Calculated properties

HSE06 run on CuRh5S8 [F-43m] finished: max. abs. magnetic moment per Rh atom (within atomic spheres) = 1.05 μ_B
r2SCAN run on TaV3C2As2 [P3m1] finished: interband contribution to ε2 at 0.5 eV = 38, interband contribution to ε2 at 0.75 eV = 49, interband contribution to ε2 at 1 eV = 47, interband contribution to ε2 at 1.25 eV = 34, interband contribution to ε2 at 1.5 eV = 29, interband contribution to ε2 at 2 eV = 20
r2SCAN run on Au2(Se2O5)(SeO3)2 [C2/c] finished: bulk modulus = 27 GPa
r2SCAN run on YScMg4 [Immm] finished: theoretical band-gap energy = 0.00 eV
r2SCAN+rVV10 run on C3HClS3 [P21/c] finished: average electron effective mass = 2.90 mₑ
r2SCAN+U run on Ba3Mn2V4O14F2 [C2/m] finished: mean atomic volume = 14.6 Å³ per atom
r2SCAN run on ScZrW4 [F-43m] finished: real part of the relative permittivity at 633 nm = 6.1, imaginary part of the dielectric constant at a wavelength of 633 nm = 31
r2SCAN run on GdMoO4F [P21/c] finished: band gap pressure coefficient = 4.5 meV/GPa, theoretical slope of Eg versus the natural logarithm of volume = -0.39 eV, theoretical volume deformation potential of the minimum direct band gap = -0.41 eV, logarithmic volume derivative of the magnetic moment = 0.01, K = 85.8 GPa
r2SCAN run on La3CuGe [C2/m] finished: n(La 5d) per atom summed over filled states = 2.2, occupied La 5d band centre relative to EF = -1.48 eV, n(La 4f) per atom summed over filled states = 0.1, occupied La 4f band centre relative to EF = -1.17 eV, n(Cu 3d) per atom summed over filled states = 9.6, occupied Cu 3d band centre relative to EF = -3.31 eV
r2SCAN run on MoNi2Pd6 [C2/m] finished: Ni quadrupolar coupling magnitude = 12.8 MHz, frequency of the uppermost Ni NQR line = 6.53 MHz
r2SCAN+rVV10 run on BaSrAsBr [R3m] finished: in-plane (ab) hole effective mass = 2.6 mₑ, mh* along c = 6.0 mₑ
r2SCAN shifted to the HSE06 gap run on Li2ScCl5 [Cmcm] finished: threshold energy for direct absorption of 1 per micrometer = 5.21 eV, theoretical optical absorption onset relative to Eg = 0.36 eV, threshold energy for direct absorption of 10 per micrometer = 5.46 eV, coefficient of direct absorption for 589 nm light = 0.00 per μm, ideal PCE at 0.5 μm absorber thickness (direct transitions only) = 0.0 %
r2SCAN run on TlAcTa2O7 [P4/mmm] finished: thallium electric field gradient (Vzz) = 4.29 ×10²¹ V/m², quadrupole asymmetry parameter for thallium = 0.00, actinium electric field gradient (Vzz) = 8.89 ×10²¹ V/m², quadrupole asymmetry parameter for actinium = 0.00, tantalum electric field gradient (Vzz) = -2.32 ×10²¹ V/m², quadrupole asymmetry parameter for tantalum = 0.00
r2SCAN run on Ca2CoIn8 [P4/mmm] finished: mean Bader charge on calcium atoms = 1.28 e, mean Bader charge on cobalt atoms = -0.46 e, mean Bader charge on indium atoms = -0.26 e
r2SCAN run on ScZr2NiCu2In3 [Amm2] (remark: metallic, and in good metals electrons carry most of the heat) finished: bulk/shear modulus ratio = 2.02, longitudinal wave speed cL = 5.00 km s⁻¹, S-wave velocity VS = 2.73 km s⁻¹, Debye sound velocity vD = 3.05 km s⁻¹, θ_Debye = 345 K, lower limit of lattice thermal conductivity = 0.84 W m⁻¹ K⁻¹
r2SCAN+rVV10 run on C14H14O3P2S [P-1] finished: n(C 2p) per atom summed over filled states = 3.0, normalized first moment of the occupied C 2p projected density of states about the VBM = -4.63 eV, n(H 1s) per atom summed over filled states = 0.7, normalized first moment of the occupied H 1s projected density of states about the VBM = -5.69 eV, n(P 3p) per atom summed over filled states = 1.6, normalized first moment of the occupied P 3p projected density of states about the VBM = -6.24 eV
r2SCAN run on Au5GeBi [P4/mmm] finished: plasma frequency ωp = 5.42 eV, RMS Fermi velocity = 7.34 ×10⁵ m/s, ρ·λ = 13.2 ×10⁻¹⁶ Ω m², minimum plasma energy ħω_p = 4.81 eV, Drude plasma energy (maximum over directions) = 5.70 eV, ρλ product along the best axis = 12.0 ×10⁻¹⁶ Ω m²
r2SCAN run on LaPd8Bi2 [Immm] finished: average Bader volume of La = 20.8 Å³, average Bader volume of Pd = 18.2 Å³, average Bader volume of Bi = 20.5 Å³
r2SCAN+U run on BaVMo2O8 [P-3m1] finished: band gap pressure coefficient = -42.7 meV/GPa, theoretical slope of Eg versus the natural logarithm of volume = 2.60 eV, theoretical volume deformation potential of the minimum direct band gap = 2.60 eV, logarithmic volume derivative of the magnetic moment = -0.12, K = 60.9 GPa
r2SCAN run on Sr2Ni3CuSb4 [P-4m2] finished: mean Bader charge on strontium atoms = 1.39 e, mean Bader charge on nickel atoms = -0.36 e, mean Bader charge on copper atoms = -0.11 e, mean Bader charge on antimony atoms = -0.40 e
r2SCAN run on V4AuGeN2 [P-6m2] finished: total DOS at the Fermi energy calculated with SOC = 0.47 per eV per atom
r2SCAN run on CuAg3In [P-1] finished: n(Cu 3d) per atom summed over filled states = 9.8, occupied Cu 3d band centre relative to EF = -2.76 eV, n(Ag 4d) per atom summed over filled states = 9.8, occupied Ag 4d band centre relative to EF = -5.10 eV, n(In 5s) per atom summed over filled states = 1.3, occupied In 5s band centre relative to EF = -6.11 eV
r2SCAN+rVV10 run on C18H16BrFO2 [P1] finished: effective mass of holes in the b direction = 6.3 mₑ
r2SCAN+rVV10 run on ZrGeTe3 [Pnma] finished: bulk modulus = 22 GPa